Calculated properties

Si3N4 (space group Pmn21); HSE; computed band gap: 5.55 eV; vs expt.: Si3N4 (amorphous): band gap 5.0 eV (approximate value)